Computed values

1. monoclinic gallium(III) oxide, nearest-neighbor H_{i}–Ge_{Ga} pair, charge 0, at a 4-fold site of Ga, C1 symmetry, local vibrational mode: the highest of 3, mainly a stretch of Ge-H: r²SCAN isotope shift of the harmonic wavenumber (D in place of the defect's H) -575.3 cm-1, harmonic H/D wavenumber ratio (D in place of the defect's H) 1.403